{"formula": "antipolar o-Hf0.5Zr0.5O2 (Pbca) with 6.25% Sr cation substitution compensated by 3.12% vacancies on the O sublattice", "case": "unstressed, disorder represented by a single Hf15Zr15Sr2O62 quasirandom cell", "xc": "DFT (LDA)", "remark": "not checked against measurements", "minimum pseudocubic lattice parameter [Å]": 4.968, "second-longest pseudocubic lattice parameter [Å]": 5.064, "length of the longest pseudocubic cell edge [Å]": 5.220}
{"formula": "isolated neutral Nb–Ba atom pair", "case": "state: lowest found, energy reference: free atoms", "xc": "scalar-relativistic LDA", "remark": "not checked against measurements", "interatomic potential energy U(r) at r = 0.35 Å [eV]": 8628.0, "interatomic potential energy U(r) at r = 0.4 Å [eV]": 5933.1, "interatomic potential energy U(r) at r = 0.45 Å [eV]": 4268.0, "interatomic potential energy U(r) at r = 0.5 Å [eV]": 3166.7, "interatomic potential energy U(r) at r = 0.6 Å [eV]": 1808.4, "interatomic potential energy U(r) at r = 0.7 Å [eV]": 1046.8}
{"formula": "W adatom (single) on W(110), top layer W_3Pd in composition", "xc": "RPBE", "remark": "not checked against measurements; the added element's arrangement is assumed", "lowest-barrier direction's hop activation energy [eV]": 1.501, "Ea (exchange mechanism, adatom with surface atom) [eV]": 0.840}
{"formula": "a free-standing (-101) film of 8 cation layers cut from monoclinic (P21/c) HfO2", "case": "at -3% biaxial strain, bare", "xc": "HSE06 on r²SCAN+rVV10 geometries", "remark": "not checked against measurements; the k-mesh can miss a band edge", "E_vac − E_CBM(bulk) averaged over both faces [eV]": 2.00}
{"formula": "a-InGaZnO4 at a low density of 5.53 g/cm³", "case": "In atom (neighbours O at 2.06, 2.09, 2.28, 2.37 and 2.39 Å; H at 1.91 Å; nearest metal Zn at 3.15 Å; 1.91 Å from the defect) at an O vacancy holding one H (charge +1; as H on metal; the missing O was bonded to 2 In and 1 Zn; nearest metals In at 2.1 Å, In at 2.1 Å, Zn at 2.7 Å, Zn at 3.6 Å and Zn at 3.6 Å)", "xc": "DFT (r2SCAN)", "remark": "not checked against measurements; a learned potential made the glass; without the cell's charged background, about 0.2 eV higher per unit of positive charge; with the core hole its sign may differ", "In 1s BE shift (initial state only) vs. mean In BE of the defect-free film [eV]": 0.40, "In 1s BE shift (initial state only, same atom, defective minus pristine) [eV]": 0.54}
{"formula": "cubic SiC (3C, F-43m) with 6.25% of the silicon atoms replaced by phosphorus (3.0×10²¹ cm⁻³)", "case": "without spin-orbit coupling, periodic arrangement of neutral dopant atoms, undoped bulk r2SCAN cell dimensions", "xc": "DFT (r2SCAN)", "remark": "the same calculation in HSE06 missed its lab check", "calculated electron-induced band gap change in the pristine host (jellium model, equal carrier density) [eV]": -0.027, "m*e,opt of the undoped host at matched carrier density with jellium compensation [m_e]": 0.411, "unscreened plasma energy Ep of the undoped host with an equal conduction-electron density on a uniform positive background [eV]": 3.18}
{"formula": "substitutional Ir on the Pd site in amorphous Pd80Si20", "case": "averaged over sites", "xc": "DFT (r2SCAN)", "remark": "not checked against measurements; a learned potential made the glass", "E_f of the substitutional defect relative to bulk Ir and bulk Pd [eV]": 0.80}
{"formula": "reaction Mo((CH3)3CN)2(N(CH3)2)2* + H* → Mo((CH3)3CN)2(N(CH3)2)* + HN(CH3)2* on Mo(111)", "xc": "RPBE//rev-vdW-DF2", "remark": "only an estimate, as no saddle converged; the top lies below the separated reactants or products", "transition-state energy relative to the separately adsorbed reactants [eV]": -0.01}
{"formula": "hydroxylated α-cristobalite SiO2(101) (single silanols, 4.9 OH/nm²)", "case": "band of the O-H stretch of OH bonded to Si (3 modes per cell) at the reacting site before the step O-H* + MoOCl4 → O-MoOCl3* + HCl, A_cell = 1.6 nm²", "xc": "DFT (PBEsol)", "remark": "not checked against measurements; rough, from few k-points", "sum of the two in-plane components of the infrared intensity per cell [km/mol]": 1200}
{"formula": "amorphous oxide with a metal composition of In:Ga:Zn = 2:2:1", "case": "O atom (bonded to 2 In and 1 Ga; 3.88 Å from the defect) at interstitial H (charge -1; as a hydroxyl; nearest metals Ga at 2.5 Å, In at 2.7 Å, Ga at 3.2 Å, In at 3.2 Å and Ga at 3.5 Å)", "xc": "HSE06 on r²SCAN geometries", "remark": "such values missed their lab check; a learned potential made the glass; it may ionize in a larger cell; metals trap two of the electrons, and in HSE06 such forms are almost never as stable as charge +1; includes a lasting rearrangement of the glass; the sign means little, as η is near 1", "NQCC C_Q for ¹⁷O [MHz]": -5.54}
{"formula": "gaseous InMe2(CH2SiMe3)", "case": "name: dimethyl(trimethylsilylmethyl)indium", "xc": "B2GP-PLYP-D3(BJ)//ωB97X-D3(BJ)", "remark": "not checked against measurements", "ionization energy without geometry relaxation [eV]": 8.47, "IE_ad [eV]": 7.64, "adiabatic EA [eV]": 0.38, "anion VDE [eV]": 1.09}
{"formula": "isolated neutral C–N atom pair", "case": "b = 0 trajectory on the lowest electronic state found, as a function of relative translational energy", "xc": "scalar-relativistic PBE0", "remark": "not checked against measurements", "turning-point distance for a collision energy of 1000 eV [Å]": 0.2044, "turning-point distance for a collision energy of 3000 eV [Å]": 0.1087}